monoclinic In1 Se6 Sn3 (P2₁/m), 119Sn Mössbauer parameters; r2SCAN+rVV10; ⟨δ⟩ relative to CaSnO₃ or SnO₂: 2.38 mm/s
triclinic Ga3 Mg8 Sn3 (P1̄), 119Sn Mössbauer parameters; DFT-r2SCAN; ⟨δ⟩ relative to CaSnO₃ or SnO₂: 2.29 mm/s
tetragonal Ir3 Mg1 Sn4 Sr2 (P4̄m2), 119Sn Mössbauer parameters; DFT-r2SCAN; ⟨δ⟩ relative to CaSnO₃ or SnO₂: 1.67 mm/s
orthorhombic Mn1 Sn3 (Cmce), 119Sn Mössbauer parameters; DFT-r2SCAN; ⟨δ⟩ relative to CaSnO₃ or SnO₂: 2.28 mm/s